ordered Ga₀.₅Al₀.₅N (space group #156) / PBE / electron effective mass 0.25 electron masses